Simulation summary

With LDA, we obtain for MgCd₂CoO₄ (magnesium cadmium cobalt oxide) in P3m1 (remark: not the ground state; doubtful: it includes the strain energy of another functional's geometry) a ΔE_f of -1.47 eV atom⁻¹.
Experimentally, Ag0.5Au0.5 (alloy, Fm-3m) has a formation enthalpy of -0.95 kcal/mol, or -0.0412 eV/atom (solid solution). Calculations on AuAg in P-6m2 with LAK (remark: doubtful: it includes the strain energy of another functional's geometry) yield a ΔE_f of -0.03 eV atom⁻¹.
With PBE+D3(BJ), we obtain for InGaSeTe in P3m1 a ΔE_f of -0.37 eV atom⁻¹.
Calculations on AgNiAl3 in P3m1 with r2SCAN yield a ΔE_f of -0.32 eV atom⁻¹.
With PBE+U, we obtain for Cs₂Na₄Ni₂O₅ (cesium sodium nickel oxide) in P4₂/mnm a ΔE_f of -1.30 eV atom⁻¹.
Calculations on Ge₃N₈Si₃ in P6̄ with PBE (remark: doubtful: it includes the strain energy of another functional's geometry) yield a ΔE_f of -0.53 eV atom⁻¹.
With PBE+D3(BJ), we obtain for S₂Se₂SnTi in P2/m a ΔE_f of -0.78 eV atom⁻¹.
With LDA, we obtain for WIrO₆ (tungsten iridium oxide) in P4/mmm (remark: doubtful: it includes the strain energy of another functional's geometry) a ΔE_f of -1.64 eV atom⁻¹.
With PBE+U, we obtain for CsK₂Cr₂F₉ (cesium potassium chromium fluoride) in P6̄2c a ΔE_f of -3.08 eV atom⁻¹.
Calculations on intermetallic Ti₂WNbRu₄ in Pmmm with PBE yield a ΔE_f of -0.37 eV atom⁻¹.
Calculations on WMoS4 in P-6m2 with rVV10 yield a ΔE_f of -0.93 eV atom⁻¹.
Calculations on TaNbP2 in Imm2 with PBE yield a ΔE_f of -1.01 eV atom⁻¹.
With r2SCAN, we obtain for AlNbO4 in P21 (remark: doubtful: it includes the strain energy of another functional's geometry) a ΔE_f of -3.05 eV atom⁻¹.
With PBEsol, we obtain for Hg₂SSe in P3m1 a ΔE_f of -0.18 eV atom⁻¹.
Calculations on CoIrNiPdSi₈ in R3m with r2SCAN+rVV10 yield a ΔE_f of -0.38 eV atom⁻¹.
With PET-OMat-S (machine-learned potential), we obtain for Al₂NP in Amm2 (remark: doubtful: it includes the strain energy of another functional's geometry) a ΔE_f of -0.45 eV atom⁻¹.